Computed values

SrPbAlTaO₆ (F4̄3m) by PBEsol → static ε_r 69
Al3BN2P2 (P-4m2) by HSE06 → theoretical bandgap energy 1.1 eV
HfSnO4 (I41/amd) by r²SCAN → mass per unit volume 7.744 g/cm^3, mean nearest-neighbour (NN) spacing 1.962 Å, a-axis lattice constant 6.736 Å, unit cell dimension c 6.828 Å, mean Sn-site bond distance (CN = 4) 1.937 Å
ordered Mg₀.₇₅Hg₀.₂₅S₀.₅Se₀.₅ (R3m) by r²SCAN → mass per unit volume 4.070 g/cm^3, mean nearest-neighbour (NN) spacing 2.515 Å, a-axis lattice constant 4.156 Å, unit cell dimension c 40.55 Å, mean Mg-site bond distance (CN = 4) 2.536 Å